The band of the C-H stretch of CH bonded to two C (5 modes per cell) at the reacting site after the step O-H* + SiPh(OMe)3 → O-SiPh(OMe)2* + MeOH on α-cristobalite SiO2(101) with 4.9 single silanols per nm² (1.6 nm² cell) was studied in PBEsol (remark: not checked against measurements; the product may have lower forms; rough, from few k-points), where its sum of the two in-plane components of the infrared intensity per cell equals 18 km/mol.

Within PBEsol, the band of the Si-H stretch of SiH bonded to three Si (3 modes per cell) at the reacting site before the step Si-H* + Si(nPr)Cl3 → Si-Si(nPr)Cl2* + HCl on H-passivated Si(100)-2×1 surface made up of H–Si–Si–H dimers (A_cell = 1.2 nm²) (remark: not checked against measurements; rough, from few k-points) is found to have a sum of the two in-plane components of the infrared intensity per cell of 56 km/mol.

The band of the bend of OH bonded to two Al (the highest in wavenumber of 3 such; one mode per cell) at the reacting site after the step O-H* + SiMe3(NMe2) → O-SiMe3* + HNMe2 on hydroxylated α-Al2O3(0001), with 15.3 bridging OH per nm² (1.4 nm² cell) was studied in rev-vdW-DF2 (remark: not checked against measurements; the product may have lower forms), where its IR intensity per cell with the field normal to the surface equals 0.7 km/mol.

Within rev-vdW-DF2, the band of the umbrella of GeH3 bonded to Ge (one mode per cell) at the reacting site after the step GeH4(g) → GeH3* + H* (at two bonded surface atoms (bare Ge and bare Ge)) on otherwise H-covered Ge(110) (1.4 nm² cell) (remark: not checked against measurements; the product may have lower forms) is found to have an IR intensity per cell with the field normal to the surface of 82 km/mol.

The band of the N-H stretch of weakly hydrogen-bonded NH bonded to Hf and Si (one mode per cell) at the reacting site after the step N-H* + Hf(NEtMe)4 → N-Hf(NEtMe)3* + HNEtMe on β-Si3N4(0001) (NH2: 6.0 nm⁻², NH: 6.0 nm⁻²) (A_cell = 1.5 nm²) was studied in rev-vdW-DF2 (remark: not checked against measurements; the product may have lower forms), where its IR intensity per cell with the field normal to the surface equals 5.1 km/mol.

The band of the skeletal bend at OH bonded to two Hf (mixed with the antisymmetric Hf-O stretch of OH bonded to two Hf; bend of OH bonded to two Hf; one mode per cell) at the reacting site before the step O-H* + HfCl4 → O-HfCl3* + HCl on (001) facet of monoclinic HfO2 hydroxylated to 7.6 bridging OH sites per nm² (A_cell = 1.1 nm²) was studied in rev-vdW-DF2 (remark: not checked against measurements; less sure, as it couples to atoms that were held), where its IR intensity per cell with the field normal to the surface equals 5.1 km/mol.

Within rev-vdW-DF2, the band of the bend of NH bonded to three Al (the lower in wavenumber of 2 such; one mode per cell) at the reacting site before the step N-H* + MoO2Cl2 → N-MoO2Cl* + HCl on NH2/H-terminated AlN(10-10) (one NH2 on each surface Al, one H on each surface N) (A_cell = 0.9 nm²) (remark: not checked against measurements) is found to have an IR intensity per cell with the field normal to the surface of 0.0 km/mol.

Within PBEsol, the band of the umbrella of SiH3 bonded to Si (2 modes per cell) at the reacting site after the step Si2H6(g) → SiH3* + SiH3* (at the two atoms of one dimer (bare Si and bare Si)) on otherwise H-covered Si0.25Ge0.75(001)-2×1 (2.5 nm² cell) (remark: not checked against measurements; the product may have lower forms) is found to have an IR intensity per cell with the field normal to the surface of 170 km/mol.